Compound & Space group & Case & Theory & Remark & Result \\
\hline
AlFeCu$_2$O$_4$ & P$\bar{3}$m1 & (10$\bar{1}$0) facet, 4.9 Å film & HSE06 hybrid DFT & doubtful: this k-mesh is coarse for a metal & ionisation energy 5.7 eV \\
Mo$_9$Nb$_3$S$_6$As$_2$Se$_{16}$ & P31m & close pair & r²SCAN+D3(BJ) & - & near-Fermi-level density of states (DOS, window half-width ≈ 0.4 eV) 0.370 states/eV per atom; pair interaction energy (negative = attractive) -0.024 eV \\